Simulation summary

1. α-cristobalite SiO2(101) with 4.9 single silanols per nm², band of the bend of OH bonded to Si (mixed with the Si-O stretch of OH bonded to Si; motion of the slab's own bonds; the lower in wavenumber of 2 such; one mode per cell) at the reacting site before the step O-SiMe3* + BCl3 → O-BCl2* + SiMe3Cl (earlier: SiMe3(NMe2) binds at O-H and loses NMe2 as HNMe2), 1.6 nm² cell: rev-vdW-DF2 (remark: not checked against measurements) out-of-plane IR intensity per cell 0.2 km/mol
2. amorphous InGaZnO4 with 6.9 OH per nm², band of the bend of OH bonded to two Zn (mixed with the bend of OH bonded to Ga and In; the lower in wavenumber of 2 such; one mode per cell) at the reacting site after the step O-H* + AlMe3 → O-AlMe2* + CH4, 1.2 nm² cell: r²SCAN+rVV10 (remark: not checked against measurements; one small patch, and a learned potential made the glass; the product may have lower forms) out-of-plane IR intensity per cell 8.4 km/mol
3. hydroxylated α-Al2O3(0001) with a bridging OH density of 15.3 nm⁻², band of the Al-O stretch of OH bonded to two Al and Ru (one mode per cell) at the reacting site after the step O-H* + RuCp2 → O-Ru(C5H5)* + CpH, cell area 1.4 nm²: PBEsol (remark: not checked against measurements; the product may have lower forms; less sure, as it couples to atoms that were held) out-of-plane IR intensity per cell 54 km/mol
4. clean Si(001)-2×1, band of the bend of GeH bonded to three Si (2 modes per cell) at the reacting site after the step SiH3CH3(g) → SiH2CH3* + H* (at neighbouring atoms of two dimers in one row (bare Ge and bare Ge)), 2.4 nm² cell: r²SCAN+rVV10 (remark: not checked against measurements; the product may have lower forms) out-of-plane IR intensity per cell 0.1 km/mol
5. β-Si3N4(0001) with 6.0 NH2/nm² and 6.0 NH/nm², band of the antisymmetric C-H stretch of CH3 bonded to N (the lower in wavenumber of 2 such; 2 modes per cell) at the reacting site after the step N-H* + Mo(NtBu)2(NMe2)2 → N-Mo(NtBu)2(NMe2)* + HNMe2, cell area 1.5 nm²: PBEsol (remark: not checked against measurements; the product may have lower forms; rough, from few k-points) in-plane IR intensity per cell (x + y) 110 km/mol
6. hydroxylated (-111) surface of monoclinic HfO2 with 2.3 terminal OH/nm² and 2.3 bridging OH/nm², band of the O-H stretch of OH bonded to Hf (one mode per cell) at the reacting site before the step O-H* + TiCl4 → O-TiCl3* + HCl, cell area 1.3 nm²: rev-vdW-DF2 (remark: not checked against measurements) out-of-plane IR intensity per cell 12 km/mol
7. Ru(0001) (clean), band of the rock of CH3 bonded to Ru and Si (the 3rd highest in wavenumber of 3 such; 2 modes per cell) at the reacting site before the step SiMe3* → SiMe2* + Me* (earlier: SiMe3(NMe2) dissociates at its bond to NMe2), cell area 1.0 nm²: rev-vdW-DF2 (remark: not checked against measurements) out-of-plane IR intensity per cell 0.2 km/mol